{"compound": "Y₃Ir₂Zn₉", "space_group": "Immm", "method": "r2SCAN", "interband ε2 (0.5 eV)": 96, "interband ε2 (0.75 eV)": 54, "interband ε2 (1 eV)": 41, "interband ε2 (1.25 eV)": 34, "interband ε2 (1.5 eV)": 27, "interband ε2 (2 eV)": 15}
{"compound": "Mg₅HfPt₆", "space_group": "Cmmm", "method": "r2SCAN", "interband ε2 (3 eV)": 11, "interband ε2 (5 eV)": 6.5}
{"compound": "Pt12ZnSn3", "space_group": "P4/mmm", "method": "r2SCAN", "interband ε2 (3 eV)": 18, "interband ε2 (5 eV)": 7.3}
{"compound": "SrNi2Pt3", "space_group": "P6/mmm", "method": "r2SCAN", "interband ε2 (3 eV)": 9.5, "interband ε2 (5 eV)": 5.4}
{"compound": "Mg₈Sn", "space_group": "I4/mmm", "method": "r2SCAN", "interband ε2 (3 eV)": 4.4, "interband ε2 (5 eV)": 0.93}
{"compound": "Ce6Mg23As", "space_group": "Fm-3m", "method": "r2SCAN", "interband ε2 (3 eV)": 11, "interband ε2 (5 eV)": 3.2}
{"compound": "Ca2MgAg3Sn4", "space_group": "P-4m2", "method": "r2SCAN", "interband ε2 (0.5 eV)": 40, "interband ε2 (0.75 eV)": 27, "interband ε2 (1 eV)": 22, "interband ε2 (1.25 eV)": 20, "interband ε2 (1.5 eV)": 16, "interband ε2 (2 eV)": 16}
{"compound": "Ba₄Pt₃Cu", "space_group": "Pmm2", "method": "r2SCAN", "interband ε2 (0.5 eV)": 11, "interband ε2 (0.75 eV)": 8.7, "interband ε2 (1 eV)": 13, "interband ε2 (1.25 eV)": 15, "interband ε2 (1.5 eV)": 17, "interband ε2 (2 eV)": 11}
{"compound": "ScTaFeRu", "space_group": "F4̄3m", "method": "r2SCAN", "interband ε2 (3 eV)": 25, "interband ε2 (5 eV)": 13}
{"compound": "RhRuO4", "space_group": "I41md", "method": "r2SCAN", "interband ε2 (3 eV)": 6.2, "interband ε2 (5 eV)": 7.8}
{"compound": "PdAu₆Al₂", "space_group": "C2/m", "method": "r2SCAN", "interband ε2 (3 eV)": 9.3, "interband ε2 (5 eV)": 5.3}
{"compound": "Sc₄PdGa₃", "space_group": "Pmm2", "method": "r2SCAN", "interband ε2 (3 eV)": 9.7, "interband ε2 (5 eV)": 9.3}